According to B3LYP-D4/C-PCM, the reaction intermediate of aqueous Hf–N bond cleavage by HCl in HfF₃-NHHf(OH)₃, a molecular cluster representing the oxidized surface of Hf nitride (3 further explicit waters, etchant at 1 mol/L, its parts already together, a path on which the metal first binds the new group; at this point: with the bond whole and a new group other than water on the metal) has a Hf–N_LG distance (LG: leaving group) of 2.254 Å. According to ωB97X-D3(BJ), the transition state of the gas-phase ligand exchange Hf(N(CH3)2)3Cp + Al(CH3)3 → Hf(N(CH3)2)2(CH3)Cp + Al(N(CH3)2)(CH3)2 (singlet path) has a Hf-N distance (breaking bond) of 3.82 Å, a Mayer bond order of the breaking Hf–N bond of 0.03, an Al-C distance (breaking bond) of 2.66 Å, a Mayer bond order of the breaking Al–C bond of 0.21, a forming Hf–C bond length of 2.29 Å and a Hf–C Mayer bond order (forming bond) of 0.92.